## Au₂Sb [No. 194], (0001) surface plane, 8.6 Å thick layer
DFT-r2SCAN results
E_surf: 1.1 J/m^2

## cubic double perovskite Sr₂AlTaO₆, substitutional Zn impurity at the Al site, 1 of 4 replaced
DFT-PBEsol results
remark: doubtful
total spin moment per cell: 1 μB

## PdAu₂Ag₅ [No. 55], substitutional Ni impurity at the Ag site (site 1 of 3), dopant: Ni, 10%
DFT-PBEsol results
density of electronic states g(E) within roughly 0.4 eV on either side of the Fermi level: 0.439 states/eV per atom

## ScRu₂Ga₂ [No. 127], neutral antisite Sc on the Ga sublattice, vs. pure elements, 30 atoms/cell
PET-OMAD-S (machine-learned potential) results
remark: doubtful: the cell's symmetry or starting geometry may have kept it from a lower structure
formation enthalpy: 0.3 eV

## MgHgS2, (010) film, about 9 Å thick (on the ordered crystal's own axes), with Zn for the outermost Hg
HISS+SOC results
IP: 7.1 eV

## ordered Hf₀.₅Ti₁.₅CAs [No. 156], substitutional W impurity at the Ti site (site 1 of 3), 1 of 12 replaced
DFT-HSE06 results
density of electronic states g(E) within roughly 0.4 eV on either side of the Fermi level: 0.399 states/eV per atom

## CrNiN₂ [No. 122], neutral vacancy on the Cr sublattice, vs. pure elements, 32 atoms/cell
MACE-MPA-0 (machine-learned potential) results
formation enthalpy: 3.2 eV

## Zr₂TiGa₂ [No. 127]
DFT-PBEsol results
bulk modulus B: 123 GPa

## BaMg₂Ag₂Ga₂ [No. 166], (10-11) surface plane, 11.6 Å thick layer
optB88-vdW results
remark: doubtful
density of electronic states g(E) within roughly 0.2 eV on either side of the Fermi level: 0.431 states/eV per atom

## YPdGe₂ [No. 11], (110) surface plane, 8.6 Å thick layer
DFT-HSE06 results
work function: 4.1 eV

## Ba₂HfZr₂O₈ [No. 12]
OFR2 results
formation energy from the elements: -3.4 eV/atom

## BaMg₈Al₄ [No. 139], neutral vacancy on the Mg sublattice (10-fold site), vs. pure elements, 52 atoms/cell
PET-MAD-S 1.6 (machine-learned potential) results
formation enthalpy: 1.0 eV

## Mg₄Pt₂Ag [No. 166], (0001) surface plane, 14.2 Å thick layer
LDA+SOC results
E_surf: 1.0 J/m^2

## TaW₃S₅Se₃ [No. 6], neutral vacancy on the W sublattice (next to 2 S and 4 Se), simulation box of 24 atoms
rVV10 results
remark: doubtful: the average over energy may be far from the value at the Fermi level itself, and can even change the other way
density of electronic states g(E) within roughly 0.4 eV on either side of the Fermi level: 0.178 states/eV per atom

## VSn₂ [No. 181], (0001) surface plane, 9.7 Å thick layer
HSEsol results
remark: doubtful
work function: 4.3 eV

## Rb₃As₂ [No. 15], (110) surface plane, 18.9 Å thick layer
HISS results
theoretical Eg: 0.0 eV

## PdSe [No. 160], (11-20) surface plane, 10.6 Å thick layer
PET-MAD-S 1.6 (machine-learned potential) results
E_surf: 0.4 J/m^2

## La₂Pd₇PtAl₆ [No. 6]
DFT-r2SCAN results
average volume per atom: 18 A^3/atom

## Li₂TiN₂ [No. 164], (11-20) surface plane, 6.1 Å thick layer
rev-vdW-DF2 results
IP: 4.1 eV

## VMoMnFeAl [No. 160], substitutional In impurity at the Al site, 1 of 7 replaced
DFT-r2SCAN results
density of electronic states g(E) within roughly 0.4 eV on either side of the Fermi level: 0.582 states/eV per atom

## Mo₆IrPt [No. 200], substitutional Au impurity at the Ir site, 1 of 4 replaced
DFT-PBEsol results
density of electronic states g(E) within roughly 0.4 eV on either side of the Fermi level: 1.005 states/eV per atom

## BeZnS₂ [No. 8], (010) surface plane, 5.4 Å thick layer
DFT-PBEsol results
IP: 6.3 eV

## CuGePS [No. 160]
DFT-PBEsol results
density of electronic states g(E) within roughly 0.2 eV on either side of the Fermi level: 0.084 states/eV per atom
VRH shear modulus G: 40.97 GPa
Hill-averaged Young's modulus: 106.5 GPa
C11: 142.7 GPa
C12: 66.89 GPa
C13: 49.79 GPa

## Na₂CdSiSeS₃ [No. 8]
AM05 results
conduction-band effective mass: 0.26 m0